DFT results

Formula, Symmetry, Case, Method, Remark, Electron affinity [eV]
PtSn2S6, "C2/m, #12", "sheet, 2 layers", r2SCAN+D3(BJ)-ATM, -, 4.88
In3P2As(100) surface, "C2, #5", 18.9 Å film, DFT-PBEsol, -, 4.31
IrCaO4(010) surface, "P21/c, #14", 7.7 Å film, DFT-HSE06, doubtful: this k-mesh is coarse for a metal, 4.90
PdMnO4, -, "N(O) defect (next to 2 Mn and 1 Pd) in a sheet, 1 in 24", DFT-PBEsol, not the ground state; doubtful, 6.78